InAlBN₃ (Cmcm) | r²SCAN+rVV10 | electron band mass 0.32 mₑ
Zn₂SnSiO₆ (R3) | vdW-DF | electron band mass 0.24 mₑ